At the DFT-r2SCAN level, O-site Cl in amorphous Ga-Zn mixed oxide ([Ga]:[Zn] = 1:1) (remark: a learned potential made the glass; not checked against measurements) shows a standard deviation over sites of the Fermi level, counted upwards from the conduction band minimum, at which the ion takes two electrons and parts into a neutral O vacancy and a distant ion (charge +1) of 0.36 eV.

At the DFT-HSE06 level, Cl on O's site in amorphous InGaZnO4 of low density (5.24 g/cm³) (remark: a learned potential made the glass; not checked against measurements) shows a standard deviation over sites of the Fermi level, counted upwards from the conduction band minimum, at which the ion takes two electrons and parts into a neutral O vacancy and a distant ion (charge +1) of 0.19 eV.